First-principles data

According to transition-state theory on rev-vdW-DF2//r2SCAN+rVV10 (no better than guessing on published processes), the initial uptake of dichlorobis(cyclopentadienyl)hafnium with no inhibitor on a-MoO<sub>3</sub> vs. a-SiO<sub>2</sub> substrate pair (the former modeling Mo native oxide with 4.1 OH/nm², the latter with 4.1 OH/nm²) (p<sub>precursor</sub> = 10 Pa) (remark: this method missed its lab check on sticking probabilities; first steps on ideal surfaces, not a film's selectivity; one patch of a glass that a learned potential made; the reference surface relaxed to a lower form; the slab has a lower form; this approach missed its lab check on selectivity; uptake on SiO2 may be too low; uptake on oxidised Mo is rough) has a log10 of the uptake rate on oxidised Mo over that on SiO2 (150 °C) of 3.9, a log10 of the uptake rate on oxidised Mo over that on SiO2 (250 °C) of 4.5 and a log10 of the uptake rate on oxidised Mo over that on SiO2 (350 °C) of 4.9.